Relaxed structures from a DFT study of interstitial H at the Ga core of the 30° Shockley partial in GaP (F-43m)

They can include metastable forms and reference structures, such as a clean host or a free molecule. Learned potentials proposed many of the starting structures, and made any amorphous part.

The defect in the dipole's cell (Ga288HP288, net moment 1 μB), relaxed in r2SCAN:
577
Lattice="20.6184 -18.908 0.9328 19.5518 18.908 -0.8187 0 0 15.4207" pbc="T T T"
P 12.016 9.037 -0.347
Ga 27.623 9.838 -0.272
P 16.532 5.89 -0.179
Ga 25.437 6.677 -0.197
P 18.741 9.03 -0.158
P 25.413 9.031 -0.199
Ga 14.261 9.815 -0.226
Ga 20.969 9.815 -0.151
P 14.287 12.183 -0.201
Ga 16.587 3.53 -0.115
Ga 23.281 3.53 -0.094
P 23.223 5.887 -0.145
Ga 18.762 6.67 -0.146
P 20.976 12.175 -0.116
Ga 16.531 12.963 -0.126
Ga 23.199 12.966 -0.141
P 23.232 15.324 -0.068
Ga 14.574 0.377 0.047
Ga 21.178 0.381 0.043
P 16.593 15.326 -0.041
Ga 18.838 16.128 -0.015
P 12.405 -0.426 0.096
Ga 25.825 -2.756 0.226
Ga 12.457 -2.785 0.264
P 30.425 -3.464 0.382
Ga 10.313 -6.014 0.454
Ga 30.408 -5.857 0.477
P 10.31 -3.704 0.459
P 8.073 -6.732 0.577
Ga 5.893 -2.768 0.7
Ga 32.694 -2.75 0.809
P 5.974 -0.4 0.863
Ga 3.811 0.402 0.929
P 39.634 -0.411 1.067
Ga 37.435 0.395 1.124
P 32.918 -0.39 1.194
P 4.067 2.761 1.159
Ga 6.339 3.524 1.227
P 6.389 5.893 1.321
Ga 33.194 3.619 1.421
P 33.207 5.959 1.469
Ga 8.643 6.648 1.494
P 10.975 2.683 1.621
P 30.963 2.929 1.578
Ga 28.759 6.729 1.614
P 28.746 9.072 1.635
Ga 10.895 9.846 1.556
Ga 13.199 3.514 1.725
P 13.159 5.882 1.654
P 26.559 5.903 1.723
Ga 15.396 6.667 1.734
P 15.386 9.032 1.714
Ga 24.299 9.812 1.738
Ga 30.924 0.634 1.798
P 17.72 2.741 1.835
P 24.404 2.744 1.837
Ga 19.941 3.526 1.846
Ga 26.604 3.546 1.767
P 19.883 5.884 1.79
Ga 22.104 6.669 1.782
P 22.079 9.026 1.773
Ga 17.622 9.814 1.767
P 17.639 12.177 1.802
P 24.296 12.165 1.77
Ga 19.872 12.966 1.821
P 9.147 -0.595 1.859
P 28.876 -0.412 1.862
Ga 24.534 0.386 1.938
P 19.923 15.327 1.903
Ga 22.155 16.129 1.884
P 15.641 -0.404 2.018
P 22.327 -0.408 1.972
Ga 11.24 0.345 1.993
Ga 17.849 0.385 1.981
P 18.012 -16.145 2.12
Ga 20.241 -15.348 2.09
P 20.234 -3.548 2.102
Ga 15.765 -2.761 2.124
Ga 22.456 -2.765 2.107
P 20.3 -12.987 2.164
Ga 15.874 -12.178 2.217
Ga 22.534 -12.203 2.175
P 15.871 -9.825 2.24
P 22.553 -9.84 2.201
Ga 24.79 -9.061 2.245
Ga 18.093 -9.044 2.2
P 18.069 -6.688 2.182
P 24.781 -6.696 2.218
Ga 20.292 -5.906 2.169
P 13.559 -3.557 2.204
P 26.975 -3.544 2.197
Ga 29.21 -2.741 2.237
Ga 13.608 -5.913 2.255
Ga 27.017 -5.91 2.287
P 29.281 -9.875 2.389
Ga 11.42 -9.068 2.367
P 11.403 -6.724 2.393
P 31.534 -6.677 2.441
Ga 9.178 -2.852 2.359
Ga 6.958 -5.956 2.52
P 6.971 -3.615 2.583
Ga 33.786 -5.926 2.65
P 33.837 -3.556 2.733
Ga 36.104 -2.783 2.825
Ga 7.241 0.371 2.771
P 2.74 -0.409 2.859
Ga 0.545 0.397 2.915
P 36.305 -0.417 3.03
Ga 34.121 0.394 3.133
P 7.484 2.716 3.162
P 34.245 2.768 3.323
Ga 32.103 6.721 3.421
H 30.974 0.624 3.478
Ga 9.766 3.433 3.471
Ga 29.873 3.669 3.545
P 9.773 5.829 3.456
P 29.868 5.995 3.537
P 12.016 9.035 3.51
Ga 12.01 6.652 3.556
Ga 14.257 9.817 3.629
Ga 27.632 9.834 3.579
P 14.348 2.731 3.694
P 27.718 2.761 3.695
Ga 16.581 3.521 3.742
P 16.526 5.882 3.677
P 23.228 5.888 3.707
Ga 18.758 6.666 3.71
Ga 25.442 6.682 3.656
P 18.74 9.027 3.697
P 25.417 9.036 3.654
Ga 20.968 9.814 3.704
P 14.28 12.188 3.657
P 20.979 12.175 3.738
Ga 16.523 12.964 3.731
Ga 23.204 12.966 3.713
Ga 27.817 0.395 3.813
P 21.073 2.74 3.781
Ga 23.283 3.53 3.759
P 16.576 15.328 3.819
P 23.249 15.328 3.788
Ga 18.819 16.126 3.841
P 19.002 -0.407 3.9
P 25.629 -0.409 3.899
Ga 14.479 0.378 3.927
Ga 21.205 0.383 3.885
P 21.336 -16.143 4.012
Ga 23.579 -15.349 4.023
P 16.899 -3.553 4.046
Ga 19.111 -2.764 4.019
P 12.251 -0.423 4.02
Ga 16.915 -15.345 4.064
P 16.965 -12.983 4.13
P 23.644 -12.986 4.106
Ga 19.191 -12.197 4.098
P 19.203 -9.836 4.125
Ga 21.432 -9.053 4.125
P 21.414 -6.692 4.105
Ga 16.953 -5.909 4.111
Ga 23.646 -5.914 4.13
P 23.592 -3.553 4.057
Ga 12.437 -2.774 4.131
Ga 25.82 -2.764 4.092
Ga 25.89 -12.21 4.169
P 25.917 -9.84 4.187
Ga 14.761 -9.051 4.179
P 14.738 -6.699 4.166
P 28.171 -6.677 4.242
P 30.436 -3.458 4.244
P 12.547 -9.849 4.262
Ga 28.162 -9.059 4.29
Ga 10.272 -5.916 4.323
Ga 30.413 -5.855 4.334
P 10.232 -3.547 4.34
P 8.066 -6.727 4.43
Ga 5.928 -2.793 4.55
Ga 32.723 -2.763 4.669
P 6.116 -0.425 4.698
Ga 3.904 0.393 4.778
P 39.576 -0.411 4.928
Ga 37.379 0.397 4.996
P 4.081 2.758 5.01
P 33.06 -0.426 5.087
Ga 6.343 3.532 5.073
Ga 31.013 0.629 5.155
P 6.391 5.898 5.171
Ga 33.209 3.623 5.285
P 33.213 5.962 5.333
Ga 8.644 6.652 5.345
Ga 10.894 9.848 5.411
P 10.938 2.663 5.494
P 30.991 2.917 5.457
P 13.148 5.866 5.513
Ga 28.754 6.731 5.486
P 28.746 9.071 5.492
Ga 13.188 3.493 5.588
Ga 26.596 3.548 5.619
P 19.885 5.884 5.643
P 26.555 5.903 5.577
Ga 15.389 6.658 5.589
Ga 22.107 6.667 5.635
P 15.382 9.025 5.567
P 22.079 9.024 5.627
Ga 17.619 9.809 5.621
Ga 24.299 9.807 5.593
P 24.291 12.16 5.628
P 17.729 2.741 5.685
P 24.396 2.743 5.692
Ga 19.948 3.526 5.698
P 17.638 12.172 5.653
Ga 19.87 12.963 5.673
P 19.919 15.325 5.749
Ga 22.147 16.13 5.73
P 15.684 -0.412 5.823
P 22.308 -0.411 5.834
P 29.007 -0.377 5.759
Ga 17.881 0.385 5.807
Ga 24.507 0.385 5.81
Ga 20.23 -15.346 5.947
P 17.998 -16.144 5.979
P 20.294 -12.985 6.02
Ga 22.528 -12.197 6.032
P 18.069 -6.689 6.041
Ga 20.291 -5.908 6.026
P 13.582 -3.575 6.034
P 20.233 -3.55 5.961
Ga 15.782 -2.769 5.966
Ga 22.453 -2.767 5.965
Ga 11.172 0.347 6.011
Ga 15.879 -12.176 6.075
P 15.873 -9.825 6.1
P 22.552 -9.834 6.057
Ga 24.79 -9.056 6.103
Ga 18.095 -9.045 6.058
P 24.785 -6.689 6.074
Ga 13.621 -5.93 6.098
Ga 27.023 -5.901 6.144
P 26.99 -3.531 6.054
Ga 29.232 -2.726 6.107
P 29.281 -9.872 6.244
Ga 11.425 -9.088 6.195
P 11.417 -6.748 6.194
P 31.531 -6.675 6.3
Ga 6.955 -5.974 6.381
Ga 9.163 -2.898 6.37
Ga 33.783 -5.924 6.515
P 6.951 -3.63 6.463
P 33.827 -3.557 6.613
Ga 36.091 -2.777 6.692
P 2.735 -0.406 6.671
Ga 0.542 0.4 6.735
Ga 7.07 0.396 6.71
P 36.276 -0.411 6.924
P 7.458 2.729 7.021
P 9.152 -0.605 7.055
Ga 34.085 0.422 7.065
P 34.244 2.786 7.197
Ga 9.757 3.451 7.341
P 9.765 5.838 7.312
Ga 32.095 6.727 7.283
Ga 29.872 3.622 7.418
P 29.872 5.966 7.392
Ga 12.008 6.654 7.412
P 12.015 9.036 7.364
Ga 27.624 9.826 7.434
P 14.373 2.734 7.546
P 27.701 2.774 7.547
P 16.533 5.889 7.531
Ga 25.438 6.673 7.515
P 25.413 9.027 7.51
Ga 14.259 9.812 7.484
P 14.286 12.181 7.511
P 21.071 2.738 7.639
Ga 16.596 3.531 7.593
Ga 23.283 3.529 7.618
P 23.223 5.885 7.564
Ga 18.763 6.669 7.564
P 18.74 9.029 7.552
Ga 20.967 9.812 7.559
P 20.97 12.171 7.594
Ga 16.529 12.961 7.584
Ga 23.193 12.957 7.569
P 23.212 15.315 7.642
P 25.648 -0.402 7.734
Ga 14.627 0.387 7.749
Ga 21.188 0.381 7.748
Ga 27.842 0.424 7.658
P 16.589 15.323 7.668
Ga 18.831 16.126 7.695
P 12.472 -0.452 7.82
P 18.98 -0.405 7.763
P 21.336 -16.142 7.86
Ga 16.914 -15.342 7.929
Ga 23.579 -15.347 7.872
P 16.893 -3.551 7.906
P 23.594 -3.55 7.911
Ga 19.106 -2.762 7.876
Ga 25.822 -2.757 7.945
P 16.966 -12.981 7.991
P 23.643 -12.986 7.956
Ga 19.191 -12.195 7.957
Ga 25.89 -12.214 8.024
P 19.205 -9.835 7.982
P 25.916 -9.844 8.043
Ga 14.755 -9.051 8.037
Ga 21.433 -9.052 7.982
P 14.732 -6.698 8.026
P 21.417 -6.691 7.961
Ga 16.948 -5.908 7.968
Ga 23.647 -5.911 7.986
Ga 12.496 -2.817 7.976
P 12.535 -9.834 8.121
Ga 28.159 -9.06 8.146
P 28.168 -6.679 8.099
P 30.429 -3.463 8.109
Ga 10.321 -6.065 8.158
Ga 30.408 -5.854 8.193
P 10.349 -3.752 8.162
P 8.073 -6.743 8.283
Ga 5.868 -2.795 8.407
Ga 32.699 -2.711 8.536
P 5.904 -0.42 8.56
Ga 3.756 0.417 8.648
P 39.627 -0.413 8.777
Ga 37.435 0.394 8.835
P 32.868 -0.36 8.934
P 4.059 2.767 8.87
Ga 6.335 3.53 8.942
P 6.386 5.896 9.033
Ga 33.168 3.608 9.156
P 33.205 5.952 9.19
Ga 8.641 6.653 9.207
P 9.217 -0.611 9.329
P 10.987 2.69 9.325
P 30.956 2.887 9.325
Ga 28.753 6.739 9.329
P 28.745 9.078 9.345
Ga 10.895 9.848 9.267
Ga 13.215 3.52 9.436
P 13.163 5.884 9.363
P 26.557 5.903 9.435
Ga 15.4 6.669 9.444
P 15.387 9.032 9.424
Ga 24.302 9.813 9.447
P 17.727 2.743 9.544
P 24.401 2.744 9.55
Ga 26.604 3.544 9.494
P 19.885 5.886 9.499
Ga 22.107 6.67 9.492
P 22.081 9.028 9.483
Ga 17.623 9.814 9.478
P 17.638 12.176 9.512
P 24.299 12.167 9.478
Ga 19.87 12.964 9.533
P 28.888 -0.396 9.6
Ga 19.947 3.528 9.555
P 19.917 15.324 9.613
Ga 22.145 16.126 9.598
P 15.672 -0.407 9.72
P 22.318 -0.409 9.684
Ga 11.315 0.362 9.674
Ga 17.873 0.387 9.687
Ga 24.523 0.386 9.653
P 18.011 -16.145 9.833
Ga 20.237 -15.346 9.803
P 20.234 -3.549 9.815
Ga 15.784 -2.765 9.833
Ga 22.454 -2.766 9.819
P 20.298 -12.986 9.876
Ga 15.87 -12.181 9.932
Ga 22.531 -12.201 9.888
P 22.551 -9.838 9.913
Ga 18.092 -9.046 9.912
P 18.069 -6.689 9.895
P 24.778 -6.695 9.93
Ga 20.292 -5.907 9.881
P 13.583 -3.572 9.916
P 26.971 -3.543 9.911
Ga 30.939 0.628 9.949
P 15.871 -9.828 9.955
Ga 24.787 -9.059 9.959
Ga 13.62 -5.927 9.964
Ga 27.013 -5.907 10
Ga 9.199 -2.9 10.017
Ga 29.2 -2.72 9.954
P 29.28 -9.871 10.099
Ga 11.425 -9.082 10.077
P 11.416 -6.742 10.099
P 31.534 -6.676 10.154
Ga 6.963 -5.96 10.226
P 6.978 -3.611 10.281
Ga 33.786 -5.922 10.36
P 33.841 -3.556 10.443
Ga 7.215 0.374 10.37
Ga 36.107 -2.784 10.537
P 2.716 -0.413 10.573
Ga 0.529 0.399 10.628
P 36.334 -0.424 10.742
Ga 34.146 0.361 10.834
P 7.506 2.7 10.854
P 34.251 2.75 11.035
Ga 32.098 6.728 11.136
Ga 9.789 3.44 11.186
P 9.776 5.832 11.161
P 12.017 9.036 11.219
Ga 29.882 3.701 11.259
P 29.859 6.021 11.251
Ga 12.014 6.655 11.267
Ga 14.26 9.818 11.339
Ga 27.631 9.842 11.289
P 14.359 2.738 11.404
P 27.726 2.757 11.408
P 16.531 5.886 11.387
P 23.227 5.889 11.418
Ga 18.762 6.669 11.42
Ga 25.441 6.686 11.367
P 18.743 9.03 11.407
P 25.417 9.04 11.365
Ga 20.971 9.816 11.415
P 14.282 12.187 11.365
P 20.983 12.177 11.448
Ga 16.525 12.963 11.443
Ga 23.209 12.969 11.423
Ga 27.796 0.375 11.538
P 21.072 2.741 11.494
Ga 16.589 3.526 11.452
Ga 23.282 3.531 11.471
P 16.58 15.325 11.531
P 23.257 15.33 11.492
P 18.999 -0.405 11.618
P 25.604 -0.409 11.613
Ga 14.505 0.384 11.614
Ga 21.201 0.384 11.6
Ga 18.821 16.125 11.555
P 21.334 -16.142 11.722
Ga 23.577 -15.347 11.738
Ga 19.111 -2.762 11.733
P 12.289 -0.425 11.682
Ga 16.908 -15.348 11.776
P 16.965 -12.986 11.843
P 23.643 -12.985 11.817
Ga 19.189 -12.197 11.812
P 19.202 -9.836 11.838
Ga 21.43 -9.053 11.837
P 21.412 -6.693 11.818
Ga 16.953 -5.907 11.824
Ga 23.643 -5.914 11.843
P 16.9 -3.551 11.763
P 23.586 -3.554 11.77
Ga 12.447 -2.78 11.828
Ga 25.812 -2.761 11.802
Ga 25.889 -12.21 11.884
P 25.917 -9.84 11.898
Ga 14.761 -9.048 11.893
P 14.739 -6.697 11.883
P 30.441 -3.452 11.949
P 12.548 -9.842 11.98
Ga 28.161 -9.057 12.002
P 28.172 -6.675 11.952
Ga 10.276 -5.917 12.012
Ga 30.412 -5.845 12.042
P 10.242 -3.549 12.011
P 8.068 -6.718 12.14
Ga 5.937 -2.786 12.258
Ga 32.731 -2.743 12.373
P 6.149 -0.42 12.355
Ga 31.006 0.625 12.434
Ga 3.923 0.39 12.461
P 39.584 -0.414 12.648
Ga 37.391 0.395 12.708
P 4.09 2.754 12.715
P 33.054 -0.418 12.776
Ga 6.357 3.513 12.784
P 6.397 5.886 12.876
Ga 33.188 3.615 12.98
P 33.212 5.958 13.041
P 30.991 2.871 13.132
Ga 8.648 6.648 13.057
Ga 10.895 9.848 13.12
P 10.961 2.685 13.19
P 13.157 5.876 13.222
Ga 28.749 6.749 13.195
P 28.742 9.087 13.206
Ga 13.197 3.507 13.298
Ga 26.597 3.55 13.317
P 26.554 5.908 13.288
Ga 15.395 6.666 13.299
Ga 22.107 6.669 13.346
P 15.386 9.031 13.277
P 22.081 9.026 13.339
Ga 17.623 9.813 13.332
Ga 24.3 9.812 13.304
P 24.296 12.165 13.339
P 29.063 -0.347 13.439
P 17.727 2.743 13.399
P 24.396 2.745 13.404
Ga 19.946 3.527 13.411
P 19.886 5.885 13.354
P 17.643 12.175 13.365
Ga 19.875 12.966 13.384
Ga 22.162 16.133 13.441
P 15.664 -0.406 13.54
Ga 17.866 0.386 13.522
Ga 24.494 0.387 13.521
P 19.93 15.327 13.46
P 22.298 -0.41 13.551
Ga 11.152 0.351 13.611
P 18.003 -16.145 13.687
Ga 20.232 -15.346 13.66
P 20.296 -12.985 13.731
Ga 22.53 -12.197 13.744
Ga 20.289 -5.907 13.739
P 20.229 -3.549 13.676
Ga 15.77 -2.763 13.677
Ga 22.45 -2.767 13.677
Ga 15.875 -12.176 13.784
P 15.872 -9.824 13.813
P 22.553 -9.834 13.768
Ga 24.791 -9.055 13.814
Ga 18.093 -9.044 13.77
P 18.067 -6.687 13.755
P 24.786 -6.688 13.784
Ga 13.613 -5.916 13.809
P 13.568 -3.562 13.751
P 26.994 -3.527 13.759
Ga 29.227 -2.687 13.791
Ga 11.419 -9.066 13.907
P 11.406 -6.723 13.908
Ga 27.024 -5.896 13.852
P 29.282 -9.875 13.952
P 31.532 -6.676 14.006
Ga 9.172 -2.854 14.028
Ga 6.958 -5.957 14.095
Ga 33.784 -5.926 14.221
P 6.965 -3.616 14.168
P 33.834 -3.559 14.311
Ga 36.096 -2.777 14.401
P 2.767 -0.405 14.374
Ga 0.566 0.397 14.446
Ga 7.138 0.381 14.385
P 9.218 -0.586 14.488
P 36.284 -0.412 14.631
Ga 34.093 0.423 14.719
P 7.471 2.722 14.73
P 34.247 2.783 14.889
Ga 9.765 3.439 15.048
P 9.77 5.833 15.021
Ga 32.093 6.736 14.981
Ga 29.876 3.623 15.062
P 29.873 5.967 15.091
Ga 12.009 6.655 15.122
P 27.706 2.777 15.248
Ga 27.848 0.424 15.306
P 14.366 2.733 15.259
P 25.653 -0.401 15.436
P 21.068 2.739 15.352
P 18.967 -0.404 15.48
P 21.343 -16.144 15.57
Ga 23.588 -15.353 15.582
Ga 16.917 -15.343 15.633
P 16.882 -3.545 15.618
P 23.597 -3.549 15.621
Ga 19.097 -2.76 15.589
P 16.967 -12.982 15.698
P 23.648 -12.99 15.665
Ga 19.192 -12.196 15.667
Ga 25.896 -12.221 15.731
P 19.206 -9.835 15.692
Ga 21.434 -9.052 15.692
Ga 14.751 -9.043 15.747
P 14.723 -6.688 15.738
P 21.418 -6.691 15.671
Ga 16.941 -5.902 15.679
Ga 23.648 -5.91 15.695
P 12.53 -9.822 15.831
P 25.919 -9.848 15.75
P 28.169 -6.68 15.806
Ga 28.161 -9.063 15.855
